- Mn5Si3-type Zr5Si3 in P63/mcm, Bi substituting for Zr (8-fold site), 10% Bi: rev-vdW-DF2 density of electronic states g(E) within roughly 0.4 eV on either side of the Fermi level 0.657 states/eV per atom
- CaRhCu4 in F-43m, Zn substitutional on Cu (Zn_Cu), substitution level 1/16: DFT (PBEsol) density of electronic states g(E) within roughly 0.4 eV on either side of the Fermi level 0.437 states/eV per atom
- Ge4Si5C3 in P3m1: SCAN density of electronic states g(E) within roughly 0.4 eV on either side of the Fermi level 0.147 states/eV per atom
- ZrRuAu2 in P4/mmm, neutral N interstitial, 32-atom cell: AM05 density of electronic states g(E) within roughly 0.4 eV on either side of the Fermi level 0.327 states/eV per atom
- YAlGe in I4/mmm: optB88-vdW density of electronic states g(E) within roughly 0.4 eV on either side of the Fermi level 0.427 states/eV per atom
- Sc3SiS2 in Immm, neutral interstitial H atom (H_i), calculated in a cell of 30 atoms: DFT (r2SCAN) density of electronic states g(E) within roughly 0.4 eV on either side of the Fermi level 0.318 states/eV per atom
- Ag5Al in P4/mmm, neutral antisite Al on the Ag sublattice (Al_Ag) (site 3 of 3), calculated in a cell of 24 atoms: DFT (PBEsol) density of electronic states g(E) within roughly 0.4 eV on either side of the Fermi level 0.256 states/eV per atom
- Nb3In in Pm-3n, Ti substituting for In, 1 in 8: r²SCAN+rVV10 density of electronic states g(E) within roughly 0.4 eV on either side of the Fermi level 1.142 states/eV per atom
- Hf10Ga6C in P-31m, neutral Hf vacancy (V_Hf) (site 3 of 3), calculated in a cell of 34 atoms: DFT (PBEsol) density of electronic states g(E) within roughly 0.4 eV on either side of the Fermi level 0.731 states/eV per atom
- Sc4PtCu2Ga in R-3m, Y substitutional on Sc (Y_Sc) (14-fold site), substitution level 1/16: DFT (r2SCAN) density of electronic states g(E) within roughly 0.4 eV on either side of the Fermi level 0.609 states/eV per atom
- BaRhIrSn2 in P4/nmm, neutral antisite Ir on the Rh sublattice (Ir_Rh), calculated in a cell of 30 atoms: DFT (PBEsol) density of electronic states g(E) within roughly 0.4 eV on either side of the Fermi level 0.656 states/eV per atom
- MgZr2Pt2 in P4/mbm, neutral Mg vacancy (V_Mg), calculated in a cell of 30 atoms: r²SCAN+SOC density of electronic states g(E) within roughly 0.4 eV on either side of the Fermi level 0.604 states/eV per atom
- Ti2NiB2 in P4/mbm, Fe substituting for Ni, 1 in 8: BEEF-vdW density of electronic states g(E) within roughly 0.4 eV on either side of the Fermi level 0.622 states/eV per atom
- SnZrNb2S8 in P3m1, Al substitutional on Sn (Al_Sn), substitution level 1/4: DFT-LDA density of electronic states g(E) within roughly 0.4 eV on either side of the Fermi level 0.425 states/eV per atom
- YCuSi in P63/mmc: DFT (PBEsol) density of electronic states g(E) within roughly 0.4 eV on either side of the Fermi level 0.449 states/eV per atom
- CaLaPdCu in F-43m, Ba substituting for La, 1 in 8: DFT (PBEsol) density of electronic states g(E) within roughly 0.4 eV on either side of the Fermi level 0.624 states/eV per atom
- Pd2SnP in Pnma: r²SCAN+SOC density of electronic states g(E) within roughly 0.4 eV on either side of the Fermi level 0.277 states/eV per atom
- La2NTe in Cccm: DFT-LDA density of electronic states g(E) within roughly 0.4 eV on either side of the Fermi level 0.520 states/eV per atom
- L10 VIr in P4/mmm, Rh substitutional on Ir (Rh_Ir), substitution level 1/16: DFT (r2SCAN) density of electronic states g(E) within roughly 0.4 eV on either side of the Fermi level 1.006 states/eV per atom
- Ta4WC2N3 in P3m1, neutral Ta vacancy (V_Ta) (site 2 of 4), calculated in a cell of 40 atoms: DFT (r2SCAN) density of electronic states g(E) within roughly 0.4 eV on either side of the Fermi level 0.223 states/eV per atom
- Y6MgZn3Ga2 in Cm: DFT (PBEsol) density of electronic states g(E) within roughly 0.4 eV on either side of the Fermi level 0.776 states/eV per atom, arithmetic mean of the Voigt and Reuss shear moduli 35.72 GPa, E_VRH 90.50 GPa, max. Γ phonon freq. (computed cell) 247.5 cm-1, mixing energy relative to Y3Zn2Ga and Y3Mg2Ga in the P-3m1 structure -4.247 meV per atom, ν_VRH 0.267
- Pd5Zn2Si in Pbam, In substituting for Zn, 1 in 8: DFT (PBEsol) density of electronic states g(E) within roughly 0.4 eV on either side of the Fermi level 0.298 states/eV per atom
- IrCuO4 in I41md: hybrid DFT (HSE06) density of electronic states g(E) within roughly 0.4 eV on either side of the Fermi level 0.245 states/eV per atom
- Ni4ZnAl3 in P4/mmm, Cd substitutional on Al (Cd_Al) (site 1 of 2), substitution level 1/12: HSEsol density of electronic states g(E) within roughly 0.4 eV on either side of the Fermi level 0.340 states/eV per atom